When matlockite-type BiOI is calculated with Boltzmann equation in r2SCAN+rVV10, the coherence fraction κC/(κP + κC) at 300 K in vdW-corrected r2SCAN is 4.16 %, the κL,max/κL,min (r2SCAN+vdW, 300 K) is 6.46, the lowest directional κL at 300 K (r2SCAN+vdW) is 0.57 W/m·K, the mean fractional phonon linewidth ⟨Γ/ω⟩ at T = 300 K from vdW-corrected r²SCAN is 4.14 % and the average lattice thermal conductivity at 300 K (r2SCAN, dispersion-corrected for layered and chain structures) is 2.65 W/m·K.